First-principles data

[PET-OMat-S (machine-learned potential)] VGeO4 in #109 (remark: doubtful: the cell and its end members may not have kept one structure): energy of mixing from GeO2 and VO2 in the P42/mnm structure = 2.585 meV/atom